{"compound": "Au1 Cu7", "space_group": "P6̄m2", "method": "BEEF-vdW", "remark": "doubtful: it includes the strain energy of another functional's geometry", "ΔE_mix vs. P63/mmc Cu and P63/mmc Au [meV/atom]": 0.888}